Simulation summary

[r²SCAN+rVV10//rev-vdW-DF2] RuCp2 adsorbed on Ru(10-15) precovered with 1.8 (Cp) per nm², supercell area of 1.69 nm² (remark: the same calculation in rev-vdW-DF2 missed its lab check on clean surfaces): adsorbate binding energy (negative = attractive) = -2.43 eV
[GGA-PBEsol] antipolar orthorhombic (Pbca) ZrO2 with Lu on 3.12% of the cation sites and Ta on 3.12% of the cation sites, stress-free, one quasi-random Zr30LuTaO64 cell (remark: not checked against measurements): relative energy with respect to the ferroelectric Pca2_1 phase = -11.8 meV per formula unit